DFT results

Ta in Im-3m / MACE-MPA-0 (machine-learned potential) / bulk modulus 203 GPa [observed: bulk modulus 192 GPa (bcc)]
SnSi5 in P3m1, constrained to the GeSi5 lattice / GFN1-xTB (tight binding) / bulk modulus 100 GPa
ordered Ta0.5Nb0.5C in Fd-3m / PBEsol / volume 11.0 Å³/atom
MoPtSi in F-43m / MACE-MPA-0 (machine-learned potential) / volume 16.9 Å³/atom
HfZr2TiSe8 in R3m, P = 4 GPa / PBEsol / volume 19.7 Å³/atom
ordered Ge0.75Si0.25O2 in C2/m, uniaxial strain ε = +0.75% along [100] / PET-OMat-S+D3(BJ) (machine-learned potential) / volume 9.2 Å³/atom
K4SnS4 in P-43m / PBE / volume 31.5 Å³/atom
RuNbO4 in Cmmm / MACE-MPA-0 (machine-learned potential) / bulk modulus 203 GPa
ordered Na0.5Li0.5Se in P3m1 / LDA / calculated band gap 0.17 eV
Sn2Zr2SSe7 in P3m1 / PBEsol (remark: doubtful: the gap is so narrow that the bands may be inverted) / electron effective mass 0.40 m_e
Hf3VN4 in Imm2 / TPSS (remark: doubtful: it includes the strain energy of another functional's geometry) / formation energy -1.57 eV/atom
NaLaSn2O6 in I-42m / MACE-MPA-0 (machine-learned potential) / lowest optical phonon at the zone centre (negative if imaginary) -138.5 cm⁻¹